Computed values

Within r²SCAN+rVV10 shifted to the HSE06 gap, Rb4LaAc3S8 [R-3m] is found to have a direct-transition absorption onset at α = 1 × 10⁴ cm⁻¹ of 3.76 eV, a theoretical blueshift of the absorption onset from the bandgap of 0.11 eV, a direct-transition absorption onset at α = 10 × 10⁴ cm⁻¹ of 3.94 eV, a direct-transition absorption coefficient α(589 nm) of 0.00 per μm and an ideal solar cell efficiency η (thickness L = 0.5 μm, direct absorption) of 0.4 %.

Within r²SCAN+U shifted to the HSE06 gap, triclinic FeRbP3O9 [P1] is found to have a direct-transition absorption onset at α = 1 × 10⁴ cm⁻¹ of 5.86 eV, a theoretical blueshift of the absorption onset from the bandgap of 1.89 eV, a direct-transition absorption onset at α = 10 × 10⁴ cm⁻¹ of 7.10 eV, a direct-transition absorption coefficient α(589 nm) of 0.00 per μm and an ideal solar cell efficiency η (thickness L = 0.5 μm, direct absorption) of 0.0 %.

orthorhombic MgCs2HF3 [Immm] was studied in r²SCAN shifted to the HSE06 gap, where its direct-transition absorption onset at α = 1 × 10⁴ cm⁻¹ equals 6.34 eV, its theoretical blueshift of the absorption onset from the bandgap equals 0.61 eV, its direct-transition absorption onset at α = 10 × 10⁴ cm⁻¹ equals 6.53 eV, its direct-transition absorption coefficient α(589 nm) equals 0.00 per μm and its ideal solar cell efficiency η (thickness L = 0.5 μm, direct absorption) equals 0.0 %.

Within r²SCAN+U shifted to the HSE06 gap, monoclinic TiCsP2O7 [P21/c] is found to have a direct-transition absorption onset at α = 1 × 10⁴ cm⁻¹ of 3.32 eV, a theoretical blueshift of the absorption onset from the bandgap of 0.22 eV, a direct-transition absorption onset at α = 10 × 10⁴ cm⁻¹ of 6.01 eV, a direct-transition absorption coefficient α(589 nm) of 0.00 per μm and an ideal solar cell efficiency η (thickness L = 0.5 μm, direct absorption) of 0.9 %.